First-principles data

* a-InZnO (In:Zn = 1:2), Zn atom (bonded to 4 O at 1.90 to 2.05 Å), defect-free quenched configuration #5: LAK on r2SCAN geometries (remark: such values missed their lab check; a learned potential made the glass) ⁶⁷Zn quadrupole coupling constant (C_Q) 26.8 MHz
* N dopant at the O site of amorphous Ga-Zn-O with cation ratio Ga:Zn = 1:5, on a fourfold-coordinated O site with Zn neighbors at 1.93, 1.95, 1.95 and 2.02 Å in the defect-free host: DD-PBE0 (remark: a learned potential made the glass; not checked against measurements, and a related check on crystals missed; one site in one model) energy of reaction of ½N2 with the oxygen vacancy of charge +2 to give a filled site of charge -1 (Fermi level at the bottom of the conduction band, negative if energetically favourable) -3.36 eV
* exchange reaction WH3Br2(g) + SiH4(g) → WH4Br(g) + SiH3Br(g): ωB97M-V//ωB97X-D3(BJ) (remark: not checked against measurements; the saddle lies below the separated products; strong spin-orbit coupling is left out) enthalpy of activation at 298 K (doublet pathway, from separated reactants) 63.6 kJ/mol
* gas-phase formation of Sn(NH2)4 and CH4 from Sn(CH3)(NH2)3 and NH3 by protonolysis: CCSD(T)//ωB97X-D3(BJ) reaction enthalpy ΔH_r (298 K) -23.9 kJ/mol